First-principles data

r²SCAN run on CoRh2Zn in Fm-3m finished: mass density = 10.40 g/cm^3, E_hull (compound itself excluded from the hull) = 8 meV per atom, cohesion energy = 4.48 eV atom⁻¹, density of states at the Fermi level = 0.80 per eV per atom
r²SCAN run on Ca₂ZnMoO₆ in R3 finished: mass density = 4.45 g/cm^3, E_hull (compound itself excluded from the hull) = 94 meV per atom, cohesion energy = 5.36 eV atom⁻¹
r²SCAN run on Ti₂NbPt in Ama2 finished: mass density = 9.75 g/cm^3, E_hull (compound itself excluded from the hull) = -38 meV per atom, cohesion energy = 6.02 eV atom⁻¹, density of states at the Fermi level = 0.59 per eV per atom
r²SCAN run on VFe₃ in P4/mmm finished: mass density = 7.50 g/cm^3, E_hull (compound itself excluded from the hull) = 11 meV per atom, cohesion energy = 4.76 eV atom⁻¹, density of states at the Fermi level = 0.43 per eV per atom
r²SCAN run on YbRe₂ in P6₃/mmc finished: mass density = 16.75 g/cm^3, E_hull (compound itself excluded from the hull) = -118 meV per atom, cohesion energy = 5.82 eV atom⁻¹, density of states at the Fermi level = 0.97 per eV per atom
r2SCAN+U+rVV10 run on CrI₂ (chromous iodide) in Pnnm finished: mass density = 5.01 g/cm^3 [observed: CrI2 (phase not stated): density = 5.196 g/cm³]
PBE run on NbB₁₂ in Fm3̄m finished: mass density = 3.72 g/cm^3, E_hull (compound itself excluded from the hull) = 130 meV per atom, cohesion energy = 6.34 eV atom⁻¹, density of states at the Fermi level = 0.13 per eV per atom
r²SCAN run on FeNiPdPt in Pmmm finished: mass density = 12.89 g/cm^3, E_hull (compound itself excluded from the hull) = 21 meV per atom, cohesion energy = 4.99 eV atom⁻¹, density of states at the Fermi level = 0.61 per eV per atom
r²SCAN run on Li₂Fe₅S₈ in C2 finished: mass density = 3.00 g/cm^3, E_hull (compound itself excluded from the hull) = 20 meV per atom, cohesion energy = 4.07 eV atom⁻¹
r²SCAN run on Li₃TlSnSe₄ in P4̄2m finished: mass density = 3.95 g/cm^3, E_hull (compound itself excluded from the hull) = 91 meV per atom, cohesion energy = 3.11 eV atom⁻¹
r²SCAN run on HfFe₄Ge₂ in Pnnm finished: mass density = 9.23 g/cm^3, E_hull (compound itself excluded from the hull) = 67 meV per atom, cohesion energy = 4.90 eV atom⁻¹, density of states at the Fermi level = 0.44 per eV per atom
PBE run on Gd₄O₄Se₃ in Amm2 finished: mass density = 7.42 g/cm^3, E_hull (compound itself excluded from the hull) = -9 meV per atom, cohesion energy = 5.98 eV atom⁻¹ [observed: Gd4O4Se3 (phase not stated): density = 7.5 g/cm³ (X-ray density)]
r2SCAN+rVV10 run on Bi₂₅O₂₄Cl₂₇ in Pm finished: mass density = 7.31 g/cm^3, E_hull (compound itself excluded from the hull) = 7 meV per atom, cohesion energy = 3.69 eV atom⁻¹
r2SCAN+rVV10 run on Ba2Mn2SbAs3 in Imm2 finished: mass density = 5.76 g/cm^3, E_hull (compound itself excluded from the hull) = 16 meV per atom, cohesion energy = 3.89 eV atom⁻¹
r²SCAN run on LiGdO₂ in Pnma finished: mass density = 6.30 g/cm^3, E_hull (compound itself excluded from the hull) = -1 meV per atom, cohesion energy = 5.89 eV atom⁻¹
r2SCAN+rVV10 run on EuB₂O₃F₂ in P6₃cm finished: mass density = 5.55 g/cm^3, cohesion energy = 6.35 eV atom⁻¹
r2SCAN+rVV10 run on Mo₂O₅ (dimolybdenum pentoxide) in P1̄ finished: mass density = 4.74 g/cm^3, E_hull (compound itself excluded from the hull) = 114 meV per atom, cohesion energy = 5.76 eV atom⁻¹
PBE run on P in Imma finished: mass density = 3.21 g/cm^3, E_hull (compound itself excluded from the hull) = 88 meV per atom, cohesion energy = 3.42 eV atom⁻¹, density of states at the Fermi level = 0.09 per eV per atom [observed: P (phase not stated): cohesive energy = 316.5 kJ/mol (sublimation enthalpy at 298 K); P (yellow, I-43m): density = 1.828 g/cm³]
PBE run on LiMgSn in P6̄2m finished: mass density = 3.74 g/cm^3, E_hull (compound itself excluded from the hull) = 0 meV per atom, cohesion energy = 2.39 eV atom⁻¹, density of states at the Fermi level = 0.19 per eV per atom
r²SCAN run on NaLiS in P2₁3 finished: mass density = 1.68 g/cm^3, cohesion energy = 3.21 eV atom⁻¹
r2SCAN+rVV10 run on RbAuBr3 in C2/m finished: mass density = 5.35 g/cm^3, cohesion energy = 2.78 eV atom⁻¹
PBE run on Sc₂W₃C₅ in P6₃/mmc finished: mass density = 10.59 g/cm^3, E_hull (compound itself excluded from the hull) = 4 meV per atom, cohesion energy = 7.61 eV atom⁻¹, density of states at the Fermi level = 0.29 per eV per atom
r2SCAN+rVV10 run on CsVO₃ (cesium vanadium trioxide) in Pbcm finished: mass density = 4.13 g/cm^3, E_hull (compound itself excluded from the hull) = -22 meV per atom, cohesion energy = 5.44 eV atom⁻¹
r²SCAN run on LaRhIn in P6̄2m finished: mass density = 8.49 g/cm^3, E_hull (compound itself excluded from the hull) = 14 meV per atom, cohesion energy = 4.73 eV atom⁻¹, density of states at the Fermi level = 0.78 per eV per atom
PBE run on Np₂Pt₂In in P4/mbm finished: mass density = 14.47 g/cm^3, E_hull (compound itself excluded from the hull) = -40 meV per atom, cohesion energy = 5.25 eV atom⁻¹, density of states at the Fermi level = 1.87 per eV per atom
r2SCAN+U run on Fe₃VO₆ in R3 finished: mass density = 5.15 g/cm^3
r2SCAN+rVV10 run on ordered KI₀.₈Br₀.₂ in R3̄m finished: mass density = 3.15 g/cm^3, E_hull (compound itself excluded from the hull) = 3 meV per atom, cohesion energy = 2.94 eV atom⁻¹
r2SCAN+rVV10 run on PbPtF₆ in R3̄ finished: mass density = 8.39 g/cm^3, E_hull (compound itself excluded from the hull) = -145 meV per atom, cohesion energy = 3.85 eV atom⁻¹ [observed: PbPtF6 (BaGeF6 type, R-3m): density = 7.98 g/cm³ (powder)]
r²SCAN run on BaCu2O2 in Cmcm finished: mass density = 5.91 g/cm^3, E_hull (compound itself excluded from the hull) = 18 meV per atom, cohesion energy = 4.58 eV atom⁻¹
r2SCAN+U run on ZnV₂O₆ (zinc metavanadate) in C2/m, no spin finished: mass density = 1.98 g/cm^3 [observed: ZnV2O6 (C2): density = 4.38 g/cm³ (single crystal, X-ray density)]
r2SCAN+rVV10 run on Mn₃Te₂Se₄ in P3m1 finished: mass density = 6.02 g/cm^3, E_hull (compound itself excluded from the hull) = 58 meV per atom, cohesion energy = 3.49 eV atom⁻¹, density of states at the Fermi level = 0.36 per eV per atom
r²SCAN run on Mn₃Cr₂O₈ in R3̄m finished: mass density = 4.62 g/cm^3, E_hull (compound itself excluded from the hull) = 219 meV per atom, cohesion energy = 5.01 eV atom⁻¹, density of states at the Fermi level = 0.20 per eV per atom